{"compound": "copper scandium oxide (CuScO2)", "space_group": "P3m1, #156", "method": "r2SCAN+U", "net spin moment [μB/atom]": 0.00}
{"compound": "B2CaO4", "space_group": "P6_3, #173", "method": "r2SCAN meta-GGA", "modulus of rigidity [GPa]": 89, "Young's modulus E [GPa]": 227}
{"compound": "LiLuZnP2", "space_group": "P3m1", "system": "temperature: 300", "method": "r2SCAN meta-GGA", "lattice thermal conductivity along the most conductive direction at room temperature (BTE, r2SCAN) [W/(m·K)]": 7.13, "isotopically pure average lattice thermal conductivity at room temperature (r2SCAN, BTE) [W/(m·K)]": 6.95, "four-phonon contribution to the total scattering rate of heat-carrying phonons at room temperature (BTE, r2SCAN) [%]": 6.1, "phonon MFP at 50% of cumulative κ_L at room temperature from the Boltzmann transport equation with r2SCAN [nm]": 94.4, "κ_lat along the a axis at room temperature from the phonon Boltzmann equation in r2SCAN [W/(m·K)]": 7.13, "b-axis lattice thermal conductivity at room temperature from the Boltzmann transport equation with r2SCAN [W/(m·K)]": 7.13}
{"compound": "Ti2Ni", "space_group": "Fd-3m", "system": "(311) surface", "method": "r2SCAN meta-GGA", "E_surf [J/m^2]": 2.21}
{"compound": "LuCuTe2", "space_group": "P3m1", "system": "temperature: 300", "method": "r2SCAN meta-GGA", "κ_L along c at room temperature (r2SCAN-BTE) [W/(m·K)]": 2.79}
{"compound": "CsZnBrCl2", "space_group": "Pnma", "method": "r2SCAN+rVV10", "atomic volume [Å³ per atom]": 31.3}
{"compound": "Lu-Rh-In compound LuRh2In", "space_group": "Fm-3m, #225", "method": "r2SCAN meta-GGA", "atomic volume [Å³ per atom]": 17.3}
{"compound": "F28H8K10N2NaRhZn6", "space_group": "P1, #1", "system": "(0 0 1) surface plane", "method": "r2SCAN+rVV10", "E_surf [J/m^2]": 0.32}
{"compound": "Se3Sn4Te", "space_group": "Pm, #6", "method": "r2SCAN+rVV10", "modulus of rigidity [GPa]": 19, "Young's modulus E [GPa]": 46}
{"compound": "Lu4Sc4OsIr7", "space_group": "P-43m", "method": "DFT (PBEsol)", "theoretical energy gap [eV]": 0.00}
{"compound": "BiPoSb", "space_group": "P3m1, #156", "method": "HSE06, intrinsic part, bands filled at 300 K", "σ_SH (HSE06) [ħ/e S/cm]": 393, "collinear spin Hall conductivity from HSE06 with spins parallel to the spin current [ħ/e S/cm]": 224}
{"compound": "PtGaSi", "space_group": "Cmce", "method": "r2SCAN meta-GGA", "modulus of rigidity [GPa]": 59, "Young's modulus E [GPa]": 157}